Relaxed structures from a DFT study of the ligand transfer F* + SiCl(CH3)3 → Cl* + SiF(CH3)3, which hands Cl to a top Ga atom (originally bonded to 3 F and 2 O) on fluorinated β-Ga2O3(010), with 11.6 F per nm²

They can include metastable forms and reference structures, such as a clean host or a free molecule. Learned potentials proposed many of the starting structures, and made any amorphous part.

A slab (C3ClF32Ga48H9O56Si), relaxed in r2SCAN+rVV10 with the first 48 atoms held:
150
Lattice="11.595 0 0 -2.9132 11.8541 0 0 0 27.5" pbc="T T F"
F 0.421 1.846 6.002
F 6.207 1.847 6.006
F 2.45 10.017 6.001
F 8.243 10.016 6
F 1.438 5.93 6.186
F 7.235 5.929 6.186
F 4.337 5.929 6.371
F 10.134 5.93 6.371
Ga 0.072 5.023 7.224
Ga 5.868 5.022 7.224
Ga 2.802 6.839 7.224
Ga 8.6 6.838 7.224
F 1.545 0.019 7.572
F 7.342 0.02 7.572
Ga 1.18 1.976 7.566
Ga 6.975 1.976 7.567
O 1.456 3.825 7.609
F 4.438 3.794 7.647
O 7.253 3.825 7.608
F 10.237 3.793 7.646
O 1.418 8.035 7.608
O 7.216 8.034 7.609
F -1.565 8.067 7.646
F 4.232 8.066 7.645
Ga 1.692 9.885 7.566
Ga 7.489 9.884 7.566
F 1.327 11.842 7.574
F 7.126 11.844 7.573
O 0.003 5.939 8.832
O 2.871 5.923 8.832
O 5.801 5.938 8.832
O 8.669 5.922 8.832
O 2.711 2.022 8.922
O 8.508 2.022 8.923
Ga 2.882 4.02 8.894
Ga 8.68 4.019 8.893
Ga -0.009 7.841 8.893
Ga 5.79 7.84 8.894
O 0.161 9.838 8.921
O 5.959 9.839 8.92
Ga 4.268 1.071 9.055
Ga 10.066 1.071 9.054
O 0.104 1.823 9.086
O 5.9 1.823 9.087
O 2.77 10.037 9.085
O 8.567 10.038 9.085
Ga -1.396 10.79 9.053
Ga 4.402 10.79 9.053
Ga 5.764 4.844 10.316
Ga -0.033 4.851 10.322
Ga 2.905 7.017 10.315
Ga 8.71 7.009 10.324
O 4.159 3.966 10.37
O 9.957 3.97 10.371
O -1.283 7.894 10.376
O 4.512 7.895 10.373
O 1.541 3.848 10.471
O 7.334 3.842 10.472
O 1.339 8.024 10.471
O 7.134 8.008 10.468
O 4.268 0.078 10.613
O 10.065 0.057 10.586
Ga 1.344 1.857 10.563
Ga 7.132 1.853 10.566
Ga 1.53 10.019 10.568
Ga 7.329 10 10.557
O -1.393 11.802 10.582
O 4.411 11.797 10.585
Ga 2.988 4.075 11.884
Ga 8.786 4.067 11.887
O 0.067 5.88 11.856
O 5.863 5.865 11.857
O 2.815 5.992 11.853
O 8.602 5.981 11.862
Ga -0.106 7.798 11.895
Ga 5.688 7.776 11.885
O 2.794 2.08 11.998
O 8.592 2.08 11.981
O 0.083 9.792 11.988
O 5.883 9.767 11.982
Ga 10.166 1.08 12.126
O 5.97 1.949 12.094
O 0.174 1.964 12.079
O 2.691 9.932 12.094
O 8.503 9.887 12.073
Ga -1.493 10.78 12.119
Ga 4.314 10.777 12.126
Ga 4.363 1.067 12.194
O 4.224 4.106 13.362
O 10.025 4.116 13.358
Ga 5.862 4.839 13.379
Ga 0.058 4.872 13.389
Ga 2.809 7.027 13.37
Ga 8.613 6.977 13.402
O -1.355 7.735 13.369
O 4.456 7.745 13.366
O 1.613 3.922 13.516
O 7.423 3.901 13.529
O 7.061 7.936 13.531
O 1.249 7.962 13.51
Ga 7.226 9.938 13.548
O 1.454 0.008 13.61
O 7.292 0.001 13.616
Ga 1.458 1.911 13.563
Ga 7.253 1.9 13.562
Ga 1.429 9.984 13.593
O 7.222 11.839 13.611
O 4.332 0.037 13.741
F -0.097 2.135 14.8
F 5.717 2.133 14.824
O 8.69 2.102 14.844
F 2.756 5.95 14.848
O -0.008 9.735 14.84
F 2.999 9.678 14.782
F 8.772 9.698 14.807
O 2.851 2.142 14.877
Ga 8.963 3.948 14.883
Ga 3.113 3.985 14.857
F 0.095 5.945 14.877
F 5.89 5.925 14.86
F 8.58 5.899 14.896
Ga -0.269 7.895 14.877
Ga 5.541 7.887 14.876
O 5.816 9.734 14.851
Ga 10.077 0.901 15.217
Ga -1.405 10.927 15.203
Ga 4.445 10.929 15.219
Ga 4.254 0.984 15.392
F 3.035 11.783 16.105
F 8.657 11.843 16.076
F 8.749 -0.001 16.271
F -0.136 11.814 16.264
F 9.861 4.08 16.385
F 3.877 4.282 16.408
H 6.329 4.294 16.532
F 4.893 7.718 16.491
F -1.009 7.751 16.456
H 7.312 2.798 16.712
C 6.881 3.66 17.225
Cl 4.316 1.681 17.747
H 7.696 4.235 17.675
Si 5.77 3.067 18.573
H 4.231 4.975 18.63
H 7.195 1.175 19.271
C 4.756 4.383 19.378
C 6.674 1.988 19.78
H 5.421 5.045 19.941
H 4.031 3.963 20.076
H 7.419 2.585 20.313
H 5.997 1.555 20.518

A slab (C3ClF32Ga48H9O56Si), relaxed in r2SCAN+rVV10 with the first 48 atoms held:
150
Lattice="11.595 0 0 -2.9132 11.8541 0 0 0 27.5" pbc="T T F"
F 0.421 1.846 6.002
F 6.207 1.847 6.006
F 2.45 10.017 6.001
F 8.243 10.016 6
F 1.438 5.93 6.186
F 7.235 5.929 6.186
F 4.337 5.929 6.371
F 10.134 5.93 6.371
Ga 0.072 5.023 7.224
Ga 5.868 5.022 7.224
Ga 2.802 6.839 7.224
Ga 8.6 6.838 7.224
F 1.545 0.019 7.572
F 7.342 0.02 7.572
Ga 1.18 1.976 7.566
Ga 6.975 1.976 7.567
O 1.456 3.825 7.609
F 4.438 3.794 7.647
O 7.253 3.825 7.608
F 10.237 3.793 7.646
O 1.418 8.035 7.608
O 7.216 8.034 7.609
F -1.565 8.067 7.646
F 4.232 8.066 7.645
Ga 1.692 9.885 7.566
Ga 7.489 9.884 7.566
F 1.327 11.842 7.574
F 7.126 11.844 7.573
O 0.003 5.939 8.832
O 2.871 5.923 8.832
O 5.801 5.938 8.832
O 8.669 5.922 8.832
O 2.711 2.022 8.922
O 8.508 2.022 8.923
Ga 2.882 4.02 8.894
Ga 8.68 4.019 8.893
Ga -0.009 7.841 8.893
Ga 5.79 7.84 8.894
O 0.161 9.838 8.921
O 5.959 9.839 8.92
Ga 4.268 1.071 9.055
Ga 10.066 1.071 9.054
O 0.104 1.823 9.086
O 5.9 1.823 9.087
O 2.77 10.037 9.085
O 8.567 10.038 9.085
Ga -1.396 10.79 9.053
Ga 4.402 10.79 9.053
Ga 5.765 4.845 10.318
Ga -0.034 4.85 10.321
Ga 2.905 7.018 10.314
Ga 8.711 7.009 10.323
O 4.159 3.967 10.373
O 9.957 3.969 10.373
O -1.283 7.896 10.375
O 4.513 7.893 10.372
O 1.54 3.849 10.471
O 7.334 3.842 10.471
O 1.338 8.024 10.47
O 7.134 8.006 10.467
O 4.266 0.078 10.612
O 10.065 0.057 10.586
Ga 1.344 1.859 10.562
Ga 7.131 1.853 10.568
Ga 1.528 10.019 10.566
Ga 7.329 10 10.557
O -1.393 11.804 10.582
O 4.411 11.798 10.584
Ga 2.99 4.079 11.887
Ga 8.783 4.067 11.89
O 0.063 5.882 11.855
O 5.864 5.861 11.862
O 2.812 5.993 11.851
O 8.607 5.98 11.861
Ga -0.108 7.801 11.895
Ga 5.692 7.774 11.884
O 2.794 2.084 11.998
O 8.59 2.081 11.983
O 0.082 9.794 11.987
O 5.883 9.767 11.978
Ga 10.163 1.08 12.126
O 5.968 1.949 12.094
O 0.171 1.965 12.078
O 2.689 9.931 12.09
O 8.503 9.886 12.073
Ga -1.495 10.781 12.118
Ga 4.314 10.775 12.124
Ga 4.361 1.069 12.194
O 4.219 4.117 13.378
O 10.024 4.113 13.367
Ga 5.86 4.848 13.394
Ga 0.054 4.876 13.386
Ga 2.808 7.036 13.364
Ga 8.615 6.982 13.398
O -1.353 7.741 13.372
O 4.459 7.74 13.358
O 1.606 3.922 13.517
O 7.419 3.905 13.532
O 7.059 7.932 13.525
O 1.243 7.962 13.507
Ga 7.223 9.935 13.546
O 1.45 0.01 13.609
Ga 1.453 1.913 13.557
Ga 7.245 1.895 13.57
Ga 1.431 9.985 13.59
O 4.38 11.848 13.614
O 7.222 11.837 13.61
O 4.326 0.037 13.74
F -0.11 2.137 14.802
F 5.725 2.13 14.82
O 8.678 2.101 14.845
F 2.745 5.963 14.839
O -0.003 9.744 14.844
F 2.999 9.659 14.761
O 5.821 9.725 14.848
F 8.772 9.696 14.811
O 2.848 2.142 14.868
Ga 8.949 3.947 14.882
Ga 3.096 3.994 14.862
F 0.081 5.936 14.883
F 5.89 5.924 14.882
F 8.588 5.908 14.888
Ga -0.262 7.899 14.878
Ga 5.534 7.88 14.877
Ga 10.058 0.898 15.216
Ga -1.408 10.925 15.2
Ga 4.446 10.914 15.216
Ga 4.243 0.983 15.389
F 3.027 11.743 16.088
F 8.653 11.847 16.077
F -0.166 11.83 16.286
F 5.841 11.833 16.265
F 9.686 4.079 16.463
F 3.712 4.3 16.474
F 4.821 7.744 16.467
F -0.961 7.758 16.475
H 1.251 1.987 16.981
H 1.414 3.73 17.303
Cl 4.618 1.771 17.627
C 1.389 2.739 17.756
H 0.515 2.701 18.414
Si 2.882 2.407 18.794
H 3.803 4.669 18.947
H 2.332 0.061 19.309
C 3.543 3.894 19.668
C 2.626 0.935 19.892
H 4.424 3.657 20.266
H 2.775 4.29 20.338
H 3.528 0.685 20.451
H 1.828 1.146 20.609

A slab (C3ClF32Ga48H9O56Si), relaxed in r2SCAN+rVV10 with the first 48 atoms held:
150
Lattice="11.595 0 0 -2.9132 11.8541 0 0 0 27.5" pbc="T T F"
F 0.421 1.846 6.002
F 6.207 1.847 6.006
F 2.45 10.017 6.001
F 8.243 10.016 6
F 1.438 5.93 6.186
F 7.235 5.929 6.186
F 4.337 5.929 6.371
F 10.134 5.93 6.371
Ga 0.072 5.023 7.224
Ga 5.868 5.022 7.224
Ga 2.802 6.839 7.224
Ga 8.6 6.838 7.224
F 1.545 0.019 7.572
F 7.342 0.02 7.572
Ga 1.18 1.976 7.566
Ga 6.975 1.976 7.567
O 1.456 3.825 7.609
F 4.438 3.794 7.647
O 7.253 3.825 7.608
F 10.237 3.793 7.646
O 1.418 8.035 7.608
O 7.216 8.034 7.609
F -1.565 8.067 7.646
F 4.232 8.066 7.645
Ga 1.692 9.885 7.566
Ga 7.489 9.884 7.566
F 1.327 11.842 7.574
F 7.126 11.844 7.573
O 0.003 5.939 8.832
O 2.871 5.923 8.832
O 5.801 5.938 8.832
O 8.669 5.922 8.832
O 2.711 2.022 8.922
O 8.508 2.022 8.923
Ga 2.882 4.02 8.894
Ga 8.68 4.019 8.893
Ga -0.009 7.841 8.893
Ga 5.79 7.84 8.894
O 0.161 9.838 8.921
O 5.959 9.839 8.92
Ga 4.268 1.071 9.055
Ga 10.066 1.071 9.054
O 0.104 1.823 9.086
O 5.9 1.823 9.087
O 2.77 10.037 9.085
O 8.567 10.038 9.085
Ga -1.396 10.79 9.053
Ga 4.402 10.79 9.053
Ga -0.035 4.846 10.319
Ga 5.763 4.846 10.32
Ga 2.912 7.013 10.32
Ga 8.705 7.015 10.316
O 4.157 3.968 10.376
O 9.956 3.965 10.373
O -1.285 7.895 10.372
O 4.516 7.896 10.375
O 1.538 3.847 10.468
O 7.335 3.842 10.473
O 1.338 8.013 10.468
O 7.134 8.019 10.468
O 4.265 0.065 10.594
O 10.063 0.07 10.601
Ga 1.338 1.857 10.56
Ga 7.14 1.853 10.567
Ga 1.531 10.007 10.56
Ga 7.324 10.013 10.561
O -1.387 11.802 10.581
O 4.406 11.797 10.59
O 8.61 5.984 11.85
Ga 2.981 4.076 11.891
Ga 8.784 4.069 11.889
O 0.063 5.87 11.858
O 5.859 5.872 11.858
O 2.81 5.99 11.86
Ga -0.107 7.784 11.885
Ga 5.694 7.791 11.892
O 2.791 2.084 11.986
O 8.588 2.079 11.998
O 0.085 9.775 11.981
O 5.881 9.789 11.991
Ga 4.363 1.079 12.144
O 5.975 1.944 12.09
O 0.166 1.961 12.075
O 2.698 9.909 12.079
O 8.496 9.912 12.077
Ga -1.486 10.777 12.117
Ga 4.305 10.783 12.139
Ga 10.159 1.07 12.17
O 4.218 4.113 13.374
O 10.013 4.117 13.377
Ga 0.052 4.864 13.393
Ga 5.851 4.861 13.387
Ga 2.816 7.002 13.391
Ga 8.613 7.012 13.37
O -1.34 7.738 13.361
O 4.45 7.743 13.367
Ga 1.436 1.907 13.548
O 1.615 3.925 13.516
O 7.403 3.91 13.525
O 1.26 7.948 13.527
O 7.048 7.942 13.498
O 1.473 0.001 13.605
Ga 7.248 1.901 13.578
Ga 1.428 9.95 13.561
Ga 7.236 9.969 13.566
O 4.322 0.001 13.651
O 10.128 0.022 13.693
O 4.347 11.847 13.652
F -0.073 2.147 14.786
O 2.837 2.131 14.847
F 5.674 2.111 14.8
F 8.546 5.944 14.85
F 8.793 9.649 14.765
F 3.002 9.718 14.773
O 8.65 2.124 14.875
Ga 3.121 3.976 14.878
Ga 8.904 3.972 14.872
F 0.093 5.936 14.882
F 2.786 5.932 14.883
F 5.877 5.924 14.886
Ga -0.265 7.896 14.879
Ga 5.544 7.873 14.873
O 0.012 9.744 14.852
O 5.841 9.712 14.855
Ga -1.401 10.915 15.204
Ga 4.485 10.9 15.239
Ga 4.172 0.928 15.251
Ga 10.086 0.97 15.341
F -2.866 11.757 16.063
F 2.776 0.017 16.272
F 5.827 11.798 16.287
F 3.816 4.092 16.478
F 9.572 4.266 16.466
F -0.984 7.753 16.465
F 4.801 7.764 16.452
Cl 2.839 11.813 16.69
F 10.35 1.82 17.119
H 7.496 2.118 17.506
H 7.826 3.708 18.206
C 7.915 2.635 18.371
Si 9.675 2.138 18.633
H -0.897 4.36 18.733
H 6.329 11.592 18.986
H 7.308 2.363 19.238
C -0.829 3.45 19.33
H 0.213 3.126 19.356
H 10.873 0.169 19.514
C 9.835 0.505 19.488
H 10.465 3.685 20.354
H 9.482 0.578 20.52
